AM05 run on SrPd4Si in Pmma finished: density of states within about 0.4 eV of the Fermi energy = 0.352 states/eV per atom
GGA-PBEsol run on BaPdZn2 in Cmcm, orthorhombic, silver replacing palladium, sublattice concentration 1/8 finished: density of states within about 0.4 eV of the Fermi energy = 0.479 states/eV per atom
HSE run on Ba2SrPd9 in C2/m, monoclinic (remark: doubtful: the average over energy may be far from the value at the Fermi level itself, and can even change the other way) finished: density of states within about 0.4 eV of the Fermi energy = 0.547 states/eV per atom
BEEF-vdW run on Ir3NiB3 in R-3, Se substituting for B, 16.7% Se finished: density of states within about 0.4 eV of the Fermi energy = 0.403 states/eV per atom
r²SCAN run on Sr2PdCu3Sn4 in P-4m2, tetragonal, neutral palladium on the tin site (site 2 of 3), 30 atoms/cell finished: density of states within about 0.4 eV of the Fermi energy = 0.413 states/eV per atom
r²SCAN run on LaGa6 in P4/nbm, tetragonal, germanium replacing gallium (5-fold site), sublattice concentration 1/24 finished: density of states within about 0.4 eV of the Fermi energy = 0.218 states/eV per atom
r²SCAN+D3(BJ)-ATM+SOC run on BaCaPtAl in R3m, Au substituting for Pt, 14.3% Au finished: density of states within about 0.4 eV of the Fermi energy = 0.859 states/eV per atom
r²SCAN run on NbMo3As6 in Cm, monoclinic, neutral niobium on the molybdenum site (next to 6 As, 3 Mo and 2 Nb), 30 atoms/cell finished: density of states within about 0.4 eV of the Fermi energy = 0.402 states/eV per atom